First-principles data

Calculations on Sn3SiO8 (space group No. 148) with MACE-MPA-0 (machine-learned potential) yield a lowest q = 0 optical phonon frequency ν_opt (minus sign if imaginary) of 88.64 cm⁻¹.

With r2SCAN, we obtain for trigonal Se a lowest q = 0 optical phonon frequency ν_opt (minus sign if imaginary) of 92.81 cm⁻¹.